formula & symmetry & system & experiment & functional & calculated Eg [eV] \\
\hline
lithium aluminium oxide (LiAlO2) & Fd-3m, No. 227 & - & - & HSE & 8.30 \\
LiAlGeSe4 & I-4, No. 82 & - & - & r²SCAN+rVV10 & 2.14 \\
scandium orthoaluminate (ScAlO3) & R-3, No. 148 & - & - & DD-RSH-CAM & 8.11 \\
zirconium monosilicide (ZrSi) & Immm, No. 71 & - & ZrSi (B27, Pnma): band gap 0 eV (metallic, no gap) & r²SCAN & 0.00 \\
Be2PoTe & P-4m2, No. 115 & - & - & HSE & 2.06 \\
Gd2IrO6 & P321, No. 150 & - & - & HSE & 1.98 \\
Ba6Ti5OS15 & C222_1, No. 20 & - & - & HSE & 1.50 \\
Si6P2S9 & C2, No. 5 & - & - & HSE & 3.15 \\
HgWSe2 & P-6m2, No. 187 & - & - & HSE & 0.85 \\
Ta2WMo2O14 & P-1, No. 2 & - & - & r²SCAN+rVV10 & 2.56 \\
BaLaAlO4 & P2_12_12_1, No. 19 & - & - & HSE & 6.07 \\
chalcopyrite silver aluminum ditelluride & - & - & band gap 2.2 eV (chalcopyrite) & HSE06 with spin-orbit coupling & 1.92 \\
La4MgAl2O10 & I4/mmm, No. 139 & non-spin-polarized & - & r²SCAN & 2.79 \\
NaYIr3Si3 & P4/nmm & - & - & r²SCAN & 0.00 \\
LaAgTe2 & P-42_1m, No. 113 & - & - & r²SCAN+rVV10 & 1.26 \\
SrLaScHfO6 & Pc, No. 7 & - & - & r²SCAN & 4.59 \\